Simulation summary

N<sub>2</sub> dissociation (N<sub>2</sub>* → 2 N*) on Mo(110) with 5.3 preadsorbed CN per nm², 1.12 nm² cell
functional: harmonic transition-state theory on RPBE//rev-vdW-DF2
remark: the layer rearranges into a higher form than its reference, and a lower one may exist
log10(k<sub>rev</sub>/s⁻¹) at 300 °C, per site at unit coverages: -10.3